formula	symmetry	case	method	remark	result
pristine Si(100) in the p(2×2) buckled-dimer reconstruction after an uptake of 0.8 HCl nm⁻²	-	recoil ejection of SiCl from the surface, kick along the outward normal to the group SiCl as a whole, which has 3 Si-Si bonds to the surface and whose Si lies 1.94 Å below the highest atom, 1.18 nm² cell at 0 K, one trajectory after a recoil of 9.184 eV	r²SCAN molecular dynamics	-	F_restoring on SiCl at t = 126.62 fs 0.63 eV/Å; F_restoring on SiCl at t = 170.62 fs 0.44 eV/Å; F_restoring on SiCl at t = 234.42 fs 0.26 eV/Å
O vacancy with added 2 F near the interface of HfO2/SiO2 on Si0.75Ge0.25(001) strained to Si	-	0.1 Å into the amorphous SiO2 from interface 1, the upper (001) face of Si0.75Ge0.25 against SiO2	DFT-HSE06	one site in one model	integrated spin density in charge state +2 0.00 μB
RuCp2 adsorbed on amorphous HfO2 with 6.7 OH per nm²	-	coverage 0.84 per nm², intact	RPA@PBEsol//r²SCAN+rVV10	not checked against measurements; one small patch, and a learned potential made the glass	Ead (negative values indicate attraction to the surface) -0.79 eV
the reaction Ta(CH3O)* + H* → Ta* + CH3OH* on Si-terminated TaSi2(10-12)	-	-	optB88-vdW//rev-vdW-DF2	the same calculation in rev-vdW-DF2 missed its lab check; the saddle is only one stage's, and another may be higher; DFT didn't follow the whole path	barrier height from the separately adsorbed reactants 2.30 eV
gas-phase SnCl homolysis to Sn and Cl	-	-	B2GP-PLYP-D3(BJ)//ωB97X-D3(BJ)	not checked against measurements; an atom's spin-orbit lowering may be too small	0 K bond dissociation energy 3.85 eV
amorphous oxide with a metal composition of In:Ga:Zn = 4:2:3	-	Zn atom (bonded to 4 O; 2.45 Å from the defect) at interstitial H (charge -1; as H on metal; nearest metals Zn at 1.7 Å, In at 2.0 Å, Zn at 2.4 Å, Ga at 3.2 Å and In at 3.2 Å)	HSE06 on r²SCAN geometries	such values missed their lab check; a learned potential made the glass; usually not the lowest form at this charge	C_Q(⁶⁷Zn) 25.2 MHz
gas-phase ion-pair formation e⁻ + SnH2(OMe)2 → SnH2(OMe)⁻ + OCH3⁺ (rearranged) + e⁻	-	-	r²SCAN-D4//ωB97X-D3(BJ)	not checked against measurements	thermochemical onset at 0 K 8.40 eV
gas-phase dissociative electron attachment e⁻ + AcOnBu → CH3CH2CH2CHOC(O)CH3 + H⁻	-	parent molecule: butyl acetate	PBE0-D3(BJ)//ωB97X-D3(BJ)	not checked against measurements	thermochemical onset at 0 K 3.36 eV
zinc-blende InP	F-43m	C on P's site next to interstitial H, charge 0, C3v symmetry, local vibrational mode: the 3rd highest of 4, 2-fold degenerate	DFT-r2SCAN	-	harmonic frequency shift on replacing the defect's hydrogen with deuterium -85.9 cm^-1; harmonic isotopic frequency ratio ω_H/ωD (D substituted for the H atom of the defect) 1.199; harmonic isotope shift ν(¹³C) − ν(¹²C) for substitution of the defect C atom -15.1 cm^-1
bare Cu(111)	-	inhibitor layer of tris(dimethylamino)(methyl)silane (bound by SiMe(NMe2)3 → SiC7H20N3* + ½ H2), 1.48 nm² cell	rev-vdW-DF2//r²SCAN+rVV10	r2SCAN+rVV10 missed its lab check on layers' densities and losses; the full layer is unfavourable at 200 °C and 100 Pa; this layer may not form	saturation coverage, until sites run out or further molecules gain over 0.5 eV less than the first 2.7 molecules per nm²
cleavage of iodine from surface-bound SiI2, with SiI and I both staying adsorbed, on NbSi2(10-12) terminated by silicon	-	-	harmonic transition-state theory on optB88-vdW//rev-vdW-DF2	the same calculation in rev-vdW-DF2 missed its lab check on barriers	common logarithm of the reaction probability per molecule striking the surface from the gas at 300 °C 0.0
Y,Ti-codoped polar orthorhombic (Pca2_1) Hf0.5Zr0.5O2 with Y on 6.25% and Ti on 3.12% of the cation sites and compensating vacancies on 1.56% of the O sites	-	stress-free, one quasi-random Zr15Hf14Y2TiO63 cell, single domain, axis 1 the long one and 3 along the polarization as counted from fluorite	r²SCAN+rVV10	not checked against measurements	piezoelectric strain constant d33 -1.8 pm/V; piezoelectric strain constant d31 -2.3 pm/V; piezoelectric strain constant d32 -2.3 pm/V; piezoelectric strain constant d15 -2.0 pm/V; piezoelectric strain constant d24 8.9 pm/V; substrate-clamped piezoelectric response d33,f along c -3.24 pm/V